Simulation summary

Within HSE06 hybrid DFT, Au$_{2}$AgZn (P4/mmm) (9 GPa) (remark: without LO-TO splitting) is found to have an ω$_{max}$(Γ) of 192 cm-1.